crystal	system	method	remark	log10 of the relative uptake rate on Mo(110) versus Si3N4 at 250 °C	log10 of the relative uptake rate on Mo(110) versus Si3N4 at 400 °C	log10 of the relative uptake rate on Mo(110) versus Si3N4 at 550 °C
bare Mo(110) versus amorphous Si3N4 with 4.3 NH2 and 4.3 NH per nm²	initial uptake of MoCl5 after the inhibitor trimethylamine (100 Pa; a full layer wherever it stays), 10 Pa precursor partial pressure	transition-state theory on r2SCAN+rVV10 (no better than guessing on published processes)	this method missed its lab check on sticking probabilities; first steps on ideal surfaces, not a film's selectivity; one patch of a glass that a learned potential made; the slab has a lower form; this approach missed its lab check on selectivity; uptake on Mo(110) may be too high; uptake on Si3N4 may be too high	0.0	0.1	0.5